First-principles data

FeAlLa2O6 (Fm-3m, No. 225), SL with (m, n) = (1, 1) / vdW-DF2 (remark: doubtful: it includes the strain energy of another functional's geometry) / E_form: -3.14 eV per atom
Pt2YbAs2 (Fmmm, No. 69) / DFT-HSE06 (remark: doubtful: it includes the strain energy of another functional's geometry) / E_form: -0.77 eV per atom
FeVTa2 (P4/mmm, No. 123) / PET-OMat-S (machine-learned potential) / E_form: -0.12 eV per atom
Ru2SiGe (R-3m, No. 166), SL with (m, n) = (2, 2) / DFT-PBEsol / E_form: -0.49 eV per atom
LuSe2 (P4/nmm) / DFT-HSE06 (remark: doubtful: it includes the strain energy of another functional's geometry) / E_form: -1.61 eV per atom
Lu2SbBi (R-3m, No. 166) / SOGGA11 (remark: doubtful: it includes the strain energy of another functional's geometry) / E_form: -1.15 eV per atom
Cd2MgCaBa2Sb2As2 (Cm, No. 8) / DFT-HSE06 / E_form: -0.91 eV per atom
Hf2TeSe (Pmc21, No. 26) / DFT-r2SCAN / E_form: -0.94 eV per atom
Hf4CN2 (I-4m2, No. 119) / LDA+SOC (remark: doubtful: it includes the strain energy of another functional's geometry) / E_form: -1.54 eV per atom
Ni2YB2C (I4/mmm, No. 139) / MACE-MPA-0 (machine-learned potential) / E_form: -0.54 eV per atom
SnNiLaGe (Cmcm, No. 63) / PET-OMat-S (machine-learned potential) / E_form: -0.71 eV per atom
SnFe4Mn2Si (P4/mmm, No. 123), SL with (m, n) = (1, 1) / rMS-RPBEl (remark: doubtful: it includes the strain energy of another functional's geometry) / E_form: -0.12 eV per atom